Computed values

With TM, we obtain for oxygen substituting for nitrogen (next to 6 Hf) in TiZrHf₂N₄ [P3m1] (1 in 16) (remark: doubtful: it includes the strain energy of another functional's geometry) a ΔE_sub of -1.6 eV.
Calculations on the AlFeCrW (110) surface [F4̄3m] (4.1 Å film) with PBEsol+SOC yield a net spin moment of 0.7 μ_B/atom.
With PBEsol, we obtain for Cs2LiAlH6 [Fm-3m] an atomic volume of 14 Å³ per atom.
With optPBE-vdW, we obtain for the neutral yttrium self-interstitial in YBaB₁₂ [P4/mmm] (28-atom cell, from the pure elements) a ΔE_f of 5.4 eV.
With HISS, we obtain for neutral antisite lead on the tin sublattice (site 1 of 3) in Sn₃Pb₄S₅Se₂ [Cm] (42-atom cell) (remark: doubtful: the cells may differ in a second way, such as a distortion that only some of them made, so their differences needn't come from the stated change) a calculated max. energy gap near E_F of 0.506 eV and a calculated HOMO-LUMO gap of 0.506 eV.
Calculations on sulfur substituting for iodine (site 1 of 2) in a sheet of ZrI₂ (1 in 24) with HSE06 yield a ΔE_sub of -0.8 eV.
Calculations on hafnium substituting for yttrium in Ni₅YB₂ [Immm] (1 in 4) with HSE06 yield a ΔE_sub of 0.2 eV.
Calculations on aluminum substituting for boron in FeMo₂B₂ [P4/mbm] (1 in 12) with MACE-MPA-0 (machine-learned potential) yield a ΔE_sub of 2.0 eV.
With MACE-MPA-0 (machine-learned potential), we obtain for niobium substituting for silver in tetragonal GaAgS₂ (1 in 8) a ΔE_sub of 1.3 eV.
Calculations on indium substituting for mercury (site 2 of 4) in Hg₄Cd₂MgTe₇ [P1] (1 in 8) with HSE06 yield a calculated max. energy gap near E_F of 0.640 eV and a calculated HOMO-LUMO gap of 0.000 eV.
With r2SCAN, we obtain for the GaInAuCa (110) surface [Cmc2₁] (12.5 Å film) an average distance from each atom to its closest neighbor of 2.784 angstrom, a z_max − z_min of the slab's atomic positions of 11.56 angstrom and a minimum distance between any two atoms of 2.634 angstrom.
Calculations on the neutral boron self-interstitial in Al₃B₅N₅P₃ [Cm] (32-atom cell) with DD-PBE0 yield a calculated max. energy gap near E_F of 1.473 eV and a calculated HOMO-LUMO gap of 0.000 eV.